reactant complex of the gas-phase protolysis Rh(C2H4)2(acac) + PH3 → Rh(C2H4)2(PH2) + Hacac, singlet; Hacac: acetylacetone (enol), acac: acetylacetonate by ωB97M-V//ωB97X-D3(BJ) (remark: not checked against measurements) => relative enthalpy at 298 K (vs. separated reactants) -38.6 kJ mol⁻¹
the reactant complex of the gas-phase insertion MoBr4 + SiH2 → Mo(SiH2Br)Br3, triplet by PW6B95-D3(BJ)//ωB97X-D3(BJ) (remark: not checked against measurements) => relative enthalpy at 298 K (vs. separated reactants) -114.7 kJ mol⁻¹
pre-reactive complex for gas-phase ligand exchange between Co(CH$_2$CHCH$_2$)(CO)$_3$ and AlI$_3$ to form CoI(CO)$_3$ and Al(CH$_2$CHCH$_2$)I$_2$, singlet by PW6B95-D3(BJ)//ωB97X-D3(BJ) (remark: not checked against measurements) => relative enthalpy at 298 K (vs. separated reactants) -68.7 kJ mol⁻¹
the reactant complex of the gas-phase ligand exchange SnCl2 + SiH2I2 → SnClI + SiH2ClI, singlet by PBE0-D3(BJ)//ωB97X-D3(BJ) (remark: not checked against measurements) => relative enthalpy at 298 K (vs. separated reactants) -36.5 kJ mol⁻¹
reactant complex of the gas-phase addition Nb((CH3)3CN)(N(CH3)2)3 + N2H4 → Nb((CH3)3CNH)(N(CH3)2)3(NH2NH), singlet by PBE0-D3(BJ)//ωB97X-D3(BJ) (remark: not checked against measurements) => relative enthalpy at 298 K (vs. separated reactants) -35.6 kJ mol⁻¹
pre-reactive complex for gas-phase ligand exchange between TiHCl$_3$ and AlH$_3$ to form TiH$_2$Cl$_2$ and AlH$_2$Cl, singlet by PW6B95-D3(BJ)//ωB97X-D3(BJ) (remark: not checked against measurements) => relative enthalpy at 298 K (vs. separated reactants) -133.1 kJ mol⁻¹
post-reactive complex for MoO$_2$F$_2$ + BCl$_3$ → MoO$_2$ClF + BCl$_2$F (ligand exchange, gas phase), singlet by PW6B95-D3(BJ)//ωB97X-D3(BJ) (remark: not checked against measurements) => relative enthalpy at 298 K (vs. separated reactants) -70.4 kJ mol⁻¹
reactant complex of the gas-phase abstraction Ir(Me-amd)(CO)2 + H → Ir(CH3NC(CH2)NCH3)(CO)2 + H2, doublet; Me-amd: N,N'-dimethylacetamidinate by PW6B95-D3(BJ)//ωB97X-D3(BJ) (remark: not checked against measurements) => relative enthalpy at 298 K (vs. separated reactants) -132.2 kJ mol⁻¹